{"compound": "FeRhNi", "space_group": "No. 107", "method": "PBEsol+DMFT", "largest long-lived d-shell local moment in the paramagnetic state [μ_B]": 2.127, "maximum short-time (τ = 0) d-shell moment [μ_B]": 2.563}
{"compound": "ZrTi2O", "space_group": "Cmmm", "method": "PBEsol+DMFT", "largest long-lived d-shell local moment in the paramagnetic state [μ_B]": 0.095, "maximum short-time (τ = 0) d-shell moment [μ_B]": 1.594, "mass enhancement factor": 1.145}
{"compound": "B20 CoSi", "space_group": "P213", "method": "PBEsol+DMFT", "largest long-lived d-shell local moment in the paramagnetic state [μ_B]": 0.086, "maximum short-time (τ = 0) d-shell moment [μ_B]": 1.315, "mass enhancement factor": 1.280}
{"compound": "MgCdCu4O6", "space_group": "No. 25", "method": "PBEsol+DMFT", "largest long-lived d-shell local moment in the paramagnetic state [μ_B]": 0.838, "maximum short-time (τ = 0) d-shell moment [μ_B]": 0.937}
{"compound": "Pt2Mo-type MoNi2", "method": "PBEsol+DMFT", "largest long-lived d-shell local moment in the paramagnetic state [μ_B]": 0.094, "maximum short-time (τ = 0) d-shell moment [μ_B]": 1.775, "mass enhancement factor": 1.301}
{"compound": "TaCoNi2", "space_group": "No. 69", "method": "PBEsol+DMFT", "largest long-lived d-shell local moment in the paramagnetic state [μ_B]": 0.339, "maximum short-time (τ = 0) d-shell moment [μ_B]": 1.440, "mass enhancement factor": 1.487}
{"compound": "L10 MnPd", "space_group": "No. 123", "system": "-2.25% uniaxial deformation along [110]", "method": "PBEsol+DMFT", "largest long-lived d-shell local moment in the paramagnetic state [μ_B]": 3.966, "maximum short-time (τ = 0) d-shell moment [μ_B]": 4.044}
{"compound": "CaF2-type CoSi2", "method": "PBEsol+DMFT", "largest long-lived d-shell local moment in the paramagnetic state [μ_B]": 0.038, "maximum short-time (τ = 0) d-shell moment [μ_B]": 1.274, "mass enhancement factor": 1.107}
{"compound": "NiGa2S4", "space_group": "No. 12", "method": "PBEsol+DMFT", "largest long-lived d-shell local moment in the paramagnetic state [μ_B]": 1.773, "maximum short-time (τ = 0) d-shell moment [μ_B]": 1.848}
{"compound": "CoAl7", "space_group": "No. 225", "method": "PBEsol+DMFT", "largest long-lived d-shell local moment in the paramagnetic state [μ_B]": 0.203, "maximum short-time (τ = 0) d-shell moment [μ_B]": 1.381, "mass enhancement factor": 1.163}
{"compound": "LaCo3Pd2", "space_group": "No. 65", "method": "PBEsol+DMFT", "largest long-lived d-shell local moment in the paramagnetic state [μ_B]": 1.224, "maximum short-time (τ = 0) d-shell moment [μ_B]": 1.727, "mass enhancement factor": 3.395}
{"compound": "CrAs2", "space_group": "No. 194", "method": "PBEsol+DMFT", "largest long-lived d-shell local moment in the paramagnetic state [μ_B]": 0.193, "maximum short-time (τ = 0) d-shell moment [μ_B]": 2.017, "mass enhancement factor": 1.372}